Calculated properties

hexagonal lanthanum sesquioxide (space group P3̄m1, no. 164), point defect Zn(La), charge +1, spin 1, about Cs symmetry, nucleus: La with 7 O at 2.30 to 2.70 Å, 2.7 Å from the atom with the most spin, mean of 2 alike
functional: r2SCAN on HSE06 geometries
remark: a lower, rearranged state exists; the isotropic part lacks core polarization
isotropic HFCC for lanthanum-139: -2.68 MHz
anisotropic HF constant b of ¹³⁹La (defined by A∥ = a + 2b): 13.5 MHz